Task: estimate the DFT-r2SCAN result for As-site O near the Al2O3/In0.5Ga0.5As(001) interface with arsenic-terminated In0.5Ga0.5As (7.3 Å into the In0.5Ga0.5As from interface 1, the upper As-terminated (001) face of In0.5Ga0.5As against Al2O3, at a site bonded to 2 Ga + 2 In) (remark: one site in one model; shallow levels aren't counted).
Answer: lowest-energy charge state over the entire In0.5Ga0.5As bandgap 1 e